Simulation summary

According to mBEEF, Ga2Al2As3Sb [C2] (-3% biaxial strain in the (001) plane, other dimensions held) (remark: doubtful: the cell isn't fully relaxed) has a mean in-plane stress, positive in tension of -5.427 GPa.